Calculations on a surface Ta atom (bonded to 10 Ta, and to 2 Cl of the adsorbate; 0.2 Å above the adsorbate-free surface's top heavy atom; one of 2 alike) beside the adsorbed product of the step TiCl3* → TiCl2* + Cl* (earlier: TiCl4 dissociates at its bond to Cl) on bare Ta(110) surface (surface coverage 0.81 nm⁻²) with PBEsol ΔSCF on r2SCAN+rVV10 geometries (remark: its lab check passed, but had no case like this; may be in another magnetic state; the product may have lower forms) yield a binding energy of the Ta 4f7/2 photoemission line (zero at the Fermi level, calibrated using one measured line) of 22.33 eV and a Ta 4f7/2 binding energy shift relative to the substrate peak of 0.77 eV.
With r2SCAN ΔSCF on r2SCAN+rVV10 geometries, we obtain for a surface Ta atom (bonded to H and 3 N; level with the adsorbate-free surface's top heavy atom) beside reacted acetic acid (split into C2H3O (on Ta), O (on Ta) and H (on Ta)) on bare θ-TaN(0001), ending in Ta (surface coverage 1.12 nm⁻²) (remark: its lab check passed, but had no case like this; the surface is metastable, as it has a lower form; its calibration, in a metal, may not carry over; other products may be lower) a binding energy of the Ta 4f7/2 photoemission line (zero at the Fermi level, calibrated using one measured line) of 22.73 eV.
With HSE06 ΔSCF on r2SCAN+rVV10 geometries, we obtain for a surface Ta atom (bonded to 6 O; 3.8 Å below the adsorbate-free surface's top heavy atom) beside intact adsorbed HfCl4 on amorphous Ta2O5 with 4.7 OH per nm² (coverage 0.79 per nm²) (remark: its lab check passed, but had no case like this; one small patch, and a learned potential made the glass; the surface is metastable, as it has a lower form; its calibration, in a metal, may not carry over; less sure for a transition metal in a compound) a binding energy Eb of the tantalum 4f7/2 level with respect to the vacuum level of the surface without adsorbates (calibrated to one measured line) of 31.06 eV.